Calculated properties

Calculations on Li on the Cu site (site 5 of 5) in NiCu$_8$Al$_3$ (C2) (site fraction 1/32) with DFT-r2SCAN yield an energy of substitution of 0.11 eV.
With r2SCAN+SOC, we obtain for Lu on the Sc site in ScRhAu$_2$ (P4/mmm) (site fraction 1/8) (remark: doubtful: it includes the strain energy of another functional's geometry) an energy of substitution of -0.06 eV.
Calculations on As on the N site (next to 1 Mo and 5 Ta) in Ta$_3$MoN$_4$ (P2/m) (site fraction 1/16) with DFT-r2SCAN yield an energy of substitution of 4.54 eV.
With PET-OMAD-S (machine-learned potential), we obtain for Bi on the Te site in stannite Cu$_2$CdGeTe$_4$ (site fraction 1/16) an energy of substitution of 1.03 eV.
With DFT-PBEsol, we obtain for Au on the Cu site (site 2 of 4) in MnCu$_6$Ga (Amm2) (site fraction 1/24) an energy of substitution of -0.06 eV.
Calculations on B on the N site (site 2 of 3) in Nb$_5$WC$_3$N$_3$ (P3m1) (site fraction 1/12) with DFT-HSE06 yield an energy of substitution of 2.40 eV.
Calculations on Ca on the Ru site in B20 ruthenium monosilicide (site fraction 1/16) with DFT-PBEsol yield an energy of substitution of 2.48 eV.
Calculations on Au on the Ag site in Sr$_4$Ag (R$\bar{3}$m) (site fraction 1/7) with DFT-PBEsol yield an energy of substitution of -1.23 eV.
Calculations on Cd on the Zn site in Zn$_2$Sn$_2$As$_3$Sb (C2) (site fraction 1/8) with PBEsol+D3 (remark: doubtful: it includes the strain energy of another functional's geometry) yield an energy of substitution of 0.22 eV.
Calculations on Ge on the Si site in MgInSiN$_3$ (Cc) (site fraction 1/8) with DFT (LDA) (remark: doubtful: it includes the strain energy of another functional's geometry) yield an energy of substitution of 2.48 eV.
Calculations on Sn on the Al site (site 4 of 4) in Sc$_3$InAl$_4$N$_8$ (Cm) (site fraction 1/8) with optB88-vdW (remark: doubtful: it includes the strain energy of another functional's geometry) yield an energy of substitution of 4.28 eV.
Calculations on Cd on the Au site in Au$_3$NbTe$_4$ (P$\bar{4}$3m) (site fraction 1/12) with PET-OMat-S (machine-learned potential) yield an energy of substitution of -0.02 eV.
Calculations on Mo on the Ti site in TiNi$_2$ZnAl$_4$ (I4/mmm) (site fraction 1/4) with vdW-DF3-opt2 (remark: doubtful: it includes the strain energy of another functional's geometry) yield an energy of substitution of 0.39 eV.
With DFT-PBEsol, we obtain for Ti on the Cu site (site 1 of 2) in BaCu$_3$O$_4$ (Cmmm) (site fraction 1/12) an energy of substitution of -3.93 eV.
With PET-OMat-S (machine-learned potential), we obtain for Ru substituting for Al in Ti2AlC MAX phase (P63/mmc) (1 in 8) an energy of substitution of 1.13 eV.
With optPBE-vdW, we obtain for Zn on the Al site (next to 6 Al, 2 Fe and 4 La) in LaFeAl$_4$ (Pmma) (site fraction 1/16) (remark: doubtful: it includes the strain energy of another functional's geometry) an energy of substitution of 0.55 eV.
With OFR2, we obtain for Mn on the Si site in Mn5Si3-type pentaniobium trisilicide (site fraction 1/12) (remark: doubtful: it includes the strain energy of another functional's geometry) an energy of substitution of 1.93 eV.
With DFT-HSE06, we obtain for P on the Se site (site 2 of 2) in Sc$_4$BiAsSe$_2$ (P2/m) (site fraction 1/8) an energy of substitution of -0.31 eV.
Calculations on In on the Ge site (next to 3 Ge, 5 Mo and 2 Si) in Mo$_3$Ge$_4$Si$_2$ (C2/m) (site fraction 1/12) with DFT-HSE06 yield an energy of substitution of 1.34 eV.
With DFT-HSE06, we obtain for H on the O site (site 5 of 5) in α-nickel molybdate (site fraction 1/16) an energy of substitution of 3.41 eV.
Calculations on Cd on the Au site in CaAu$_2$In (Fm$\bar{3}$m) (site fraction 1/16) with DFT-PBEsol yield an energy of substitution of 0.54 eV.
Calculations on Al on the Zn site in CdHgZn$_2$Te$_4$ (Pmm2) (site fraction 1/8) with DFT-r2SCAN (remark: doubtful) yield an energy of substitution of 0.79 eV.
Calculations on F on the N site (site 2 of 2) in Sc$_5$MoN$_6$ (C2/m) (site fraction 1/18) with DFT-PBEsol yield an energy of substitution of -1.49 eV.
With SCAN+rVV10, we obtain for Ga on the Sn site in SnSi$_9$ (I$\bar{4}$) (site fraction 1/4) (remark: doubtful) an energy of substitution of 0.21 eV.